DFT results

1. Ga2SrS2Se2 in Cccm: DFT-PBEsol lowest q = 0 optical phonon frequency ν_opt (minus sign if imaginary) 51.23 cm⁻¹, ε∞ (isotropic average) 6.113, n_avg (long-wavelength limit, mean over directions) 2.472
2. FeB-type TiSi in Pnma: DFT-PBEsol lowest q = 0 optical phonon frequency ν_opt (minus sign if imaginary) 170.8 cm⁻¹
3. SnAlW3Nb3 in R3: DFT-PBEsol lowest q = 0 optical phonon frequency ν_opt (minus sign if imaginary) 94.43 cm⁻¹, ab-plane electron-phonon resistivity at 300 K 99.89 micro-ohm cm, c-axis ρe-ph at 300 K 97.44 micro-ohm cm, dimensionless electron–phonon coupling λel-ph 0.457, electronic mean free path at T = 300 K 3.579 nm
4. ordered Sn0.5Ge0.5P in I-42d: DFT (r2SCAN) lowest q = 0 optical phonon frequency ν_opt (minus sign if imaginary) 62.24 cm⁻¹
5. MnInP in P4/nmm, on the lattice of MgMnP: DFT-PBEsol lowest q = 0 optical phonon frequency ν_opt (minus sign if imaginary) -82.21 cm⁻¹
6. zinc-blende gallium nitride in F-43m, +3% shear strain between [110] and [001]: DFT (r2SCAN) lowest q = 0 optical phonon frequency ν_opt (minus sign if imaginary) 536.2 cm⁻¹, ε∞ (isotropic average) 5.517, n_avg (long-wavelength limit, mean over directions) 2.349; vs lab value: unstrained GaN (sphalerite, F-43m): refractive index = 2.3 (298 K, average between LO phonon and gap (n infinity)); unstrained GaN (zinc blende, F-43m): electronic permittivity = 5.35 (single crystal, 300 K)
7. Ag2SiO3 in P21/c: DFT (r2SCAN) lowest q = 0 optical phonon frequency ν_opt (minus sign if imaginary) 24.16 cm⁻¹
8. B19 PdTi: hybrid DFT (HSE06) lowest q = 0 optical phonon frequency ν_opt (minus sign if imaginary) 79.42 cm⁻¹